Calculated properties

Task: estimate the LAK result for the neutral point defect Se_Te (site 1 of 4) in a sheet of BiSbTe2Se (simulation box of 20 atoms) (remark: doubtful).
Answer: EA 4.51 eV

Q: What does r2SCAN meta-GGA give for the (100) surface of KNa4I5 in I4/mmm (9.3 Å film)?
A: The EA is 1.81 eV.

Task: estimate the HISS+SOC result for the (100) surface of AgTeI in C2/m (thickness t = 10.9 Å).
Answer: EA 5.01 eV

Task: estimate the HSE12 result for the (010) surface of Ga3PAs2 in Cmc21 (thickness t = 10.2 Å).
Answer: EA 3.51 eV

Q: What does DFT-LDA give for the (100) surface of InGaNSb in Pmn21 (thickness t = 7.6 Å)?
A: The EA is 4.30 eV.

Task: estimate the rVV10 result for a two-dimensional (2D) nanosheet of WMoS2Se2 in P2/m (2-layer).
Answer: EA 3.82 eV

Q: What does r2SCAN meta-GGA give for the (010) surface of Ba2PdPH in P21/m (6.6 Å film)?
A: The EA is 1.61 eV.

Task: estimate the rMS-RPBEl result for a two-dimensional (2D) nanosheet of ruthenium diselenide in C2/m (2-layer).
Answer: EA 4.12 eV

Q: What does r2SCAN meta-GGA give for the (100) surface of In2GaAs2Sb in I-4m2 (thickness t = 4.3 Å)?
A: The EA is 4.05 eV.

Task: estimate the vdW-DF-cx result for the (100) surface of BaAg2SiSe2Te2 in C2 (thickness t = 3.7 Å).
Answer: EA 3.17 eV

Task: estimate the HISS result for the (001) surface of perovskite calcium metaplumbate (thickness t = 11.3 Å).
Answer: EA 5.14 eV

Q: What does HSE12s give for the (010) surface of La2NiPtO6 in P21/c (thickness t = 11.3 Å)?
A: The EA is 4.89 eV.

Q: What does HISS+SOC give for a film, in (110) orientation, of ordered AlP0.5As0.5 (~8 Å thick)?
A: The EA is 4.16 eV.

Task: estimate the HSE12 result for Tc substituting for Mn in a sheet of Mn2NiO8 (1 in 6).
Answer: EA 6.19 eV

Task: estimate the vdW-DF-cx result for the (11-20) surface of Mg2Pb3S4Se in R-3m (8.0 Å film) (remark: doubtful: the cells may differ in a second way, such as a distortion that only some of them made, so their differences needn't come from the stated change).
Answer: EA 3.19 eV

Q: What does HSE06@PBE give for the (010) surface of AgBi2S3Cl in P21/m (4.0 Å film)?
A: The EA is 3.59 eV.